Computed values

Crystal & Case & Theory & Remark & Result \\
\hline
the reaction SiH3Cl* → SiH2Cl* + H* on Si-terminated CoSi2(111) precovered with 1.8 PF3 per nm² & 1.12 nm² cell & harmonic transition-state theory on RPBE//rev-vdW-DF2 & the saddle is mainly another motion than the bond's breaking; DFT didn't follow the whole path; the reactant is unbound in this method, so this means little & log10 of the forward rate constant in s⁻¹ (200 °C) 6.2; log10 of the forward rate constant in s⁻¹ (300 °C) 7.3; log10 of the forward rate constant in s⁻¹ (400 °C) 8.1 \\
dissociation of adsorbed CH3OH to adsorbed CH2OH and H on Rh(211) with 1.7 preadsorbed acetylacetonate ligands per nm² & 1.78 nm² cell, acac: acetylacetonate & harmonic transition-state theory on optB88-vdW//rev-vdW-DF2 & the same calculation in rev-vdW-DF2 missed its lab check on clean surfaces' barriers; the barrier may be too high, as the path starts above the reactants' lowest state & log10 of the forward rate constant in s⁻¹ (200 °C) 5.9; log10 of the forward rate constant in s⁻¹ (300 °C) 7.1; log10 of the forward rate constant in s⁻¹ (400 °C) 8.0; log10 of the backward rate constant in s⁻¹ (300 °C, per site at unit coverages) 5.9 \\
the reaction HCHO* → CH2* + O* on Si-terminated HfSi(210) (axes b < c < a) & - & harmonic transition-state theory on rev-vdW-DF2 & this method missed its lab check on barriers & log10 of the forward rate constant in s⁻¹ (200 °C) 5.4; log10 of the forward rate constant in s⁻¹ (300 °C) 6.8; log10 of the forward rate constant in s⁻¹ (400 °C) 7.9; log10 of the backward rate constant in s⁻¹ (300 °C, per site at unit coverages) -8.0; log10 of the reaction probability per collision from the gas (300 °C) 0.0 \\
SiHCl3* dissociation to SiHCl2* and Cl* on NiSi(010) with mixed Ni/Si termination (indexed with b < a < c) & - & harmonic transition-state theory on r²SCAN+rVV10//rev-vdW-DF2 & the same calculation in rev-vdW-DF2 missed its lab check on barriers & log10 of the forward rate constant in s⁻¹ (200 °C) 9.6; log10 of the forward rate constant in s⁻¹ (300 °C) 10.2; log10 of the forward rate constant in s⁻¹ (400 °C) 10.6; log10 of the backward rate constant in s⁻¹ (300 °C, per site at unit coverages) 3.9; log10 of the reaction probability per collision from the gas (300 °C) 0.0 \\